Computed values

La3CuCl3 (Pm-3m, No. 221)
functional: GGA-PBEsol
phonon-limited electrical resistivity at room temperature in the lowest-resistivity direction: 122.50 μΩ·cm
ratio of the largest to the smallest principal resistivity: 1.00
Ziman resistivity ρe-ph at T = 77 K: 25.83 μΩ·cm
temperature coefficient of resistivity (TCR) due to electron-phonon scattering at room temperature: 0.34 % per K
τ_Drude(300 K): 6.2 fs
PBEsol plasma energy: 2.54 eV

HfSiAs (P4/nmm, No. 129)
functional: GGA-PBEsol
phonon-limited electrical resistivity at room temperature in the lowest-resistivity direction: 12.29 μΩ·cm
ratio of the largest to the smallest principal resistivity: 4.62
Ziman resistivity ρe-ph at T = 77 K: 2.21 μΩ·cm
temperature coefficient of resistivity (TCR) due to electron-phonon scattering at room temperature: 0.38 % per K
τ_Drude(300 K): 11.2 fs
PBEsol plasma energy: 5.13 eV

HfTiN (Cmmm, No. 65)
functional: GGA-PBEsol
phonon-limited electrical resistivity at room temperature in the lowest-resistivity direction: 14.95 μΩ·cm
ratio of the largest to the smallest principal resistivity: 3.01
square-wire resistivity ρ (w = 8 nm, T = 300 K): 20.7 μΩ·cm

ScPtCd (I4mm)
functional: r²SCAN
phonon-limited electrical resistivity at room temperature in the lowest-resistivity direction: 25.51 μΩ·cm
ratio of the largest to the smallest principal resistivity: 2.78
Ziman resistivity ρe-ph at T = 77 K (r²SCAN): 7.08 μΩ·cm
temperature coefficient of resistivity (TCR) due to electron-phonon scattering at room temperature, calculated with r2SCAN: 0.344 % per K
Drude relaxation time at room temperature (r2SCAN): 9.3 fs
intraband plasma energy at the r2SCAN level: 4.02 eV

NaPd3H2 (P4/mmm, No. 123)
functional: r²SCAN
phonon-limited electrical resistivity at room temperature in the lowest-resistivity direction: 14.27 μΩ·cm
ratio of the largest to the smallest principal resistivity: 2.74
Ziman resistivity ρe-ph at T = 77 K (r²SCAN): 1.41 μΩ·cm
temperature coefficient of resistivity (TCR) due to electron-phonon scattering at room temperature, calculated with r2SCAN: 0.47 % per K
Drude relaxation time at room temperature (r2SCAN): 10.0 fs
intraband plasma energy at the r2SCAN level: 5.20 eV

TiFeRu2 (Fm-3m, No. 225)
functional: GGA-PBEsol
phonon-limited electrical resistivity at room temperature in the lowest-resistivity direction: 23.91 μΩ·cm
average phonon-limited current spin polarization: -38 %
magnitude of the mean phonon-limited current spin polarization: 38 %
max. current spin polarization P_max over all directions (e–ph scattering only): 38 %

211 MAX phase Ta2AlC
functional: r²SCAN
phonon-limited electrical resistivity at room temperature in the lowest-resistivity direction: 9.69 μΩ·cm

Li4PdH4 (I4/mmm)
functional: GGA-PBEsol
phonon-limited electrical resistivity at room temperature in the lowest-resistivity direction: 16.30 μΩ·cm
ratio of the largest to the smallest principal resistivity: 196.59
Ziman resistivity ρe-ph at T = 77 K: 1.87 μΩ·cm
temperature coefficient of resistivity (TCR) due to electron-phonon scattering at room temperature: 0.565 % per K
τ_Drude(300 K): 43.5 fs
PBEsol plasma energy: 2.15 eV